Simulation summary

| Formula | Symmetry | System | Method | Ionization potential (IP) [eV] |
|---|---|---|---|---|
| (100)-oriented monoclinic CaO$_{11}$V$_{4}$ surface | C2/m | - | r²SCAN | 8.86 |
| Li5Cu4V3S12 | P222 | (010) surface | r²SCAN | 5.21 |